a 4-layer stack of H-MoTe2 in AbA BcB CaC AbA stacking, sites lettered from the bottom, anions in capitals, doped by two symmetric gates, carriers at 300 K, atoms held fixed
functional: rev-vdW-DF2 with spin-orbit coupling
remark: not checked against measurements
fraction of the added charge held by layer 1 from the bottom with the stack doped to 3×10¹³ holes per cm²: 0.21
fraction of the added charge held by layer 2 from the bottom with the stack doped to 3×10¹³ holes per cm²: 0.13
fraction of the added charge held by layer 3 from the bottom with the stack doped to 3×10¹³ holes per cm²: 0.17
fraction of the added charge held by layer 4 from the bottom with the stack doped to 3×10¹³ holes per cm²: 0.49
fraction of the added charge held by layer 1 from the bottom with the stack doped to 1×10¹³ holes per cm²: 0.05
fraction of the added charge held by layer 2 from the bottom with the stack doped to 1×10¹³ holes per cm²: 0.12

SiCl2OCH(CH2N(CH3)2)(CH3) adsorbed on Ni-terminated δ-Ni2Si(100) (axes b < a < c)
functional: r2SCAN+rVV10//rev-vdW-DF2
remark: the same calculation in rev-vdW-DF2 missed its lab check
formation energy (against CH4(g), NH3(g), H2O(g), SiH4(g), HCl(g) and H2(g)): -0.58 eV

substitutional F at the O site in a-InGaZnO with In:Ga:Zn = 4:2:3, at an O site originally bonded to In at 2.07 Å, In at 2.10 Å, In at 2.17 Å, Fermi level at the conduction band minimum, against ½F2 and ½O2
functional: HSE06 (relaxed in HSE06)
remark: a learned potential made the glass; not checked against measurements; one site in one model; the ion has left its site, so it's more like an interstitial near a neutral vacancy
defect formation energy, q = -1: 0.17 eV

bare molybdenum(110), Mo(CO)6 adsorbed on a full inhibitor layer of HCOOH (bound by HCOOH → CHO2* + ½ H2; 7.2 per nm²), less one molecule per cell,, 1.54 nm² cell
functional: optB88-vdW//r2SCAN+rVV10
remark: not checked against measurements
non-dissociative adsorption energy (negative if bound): -0.91 eV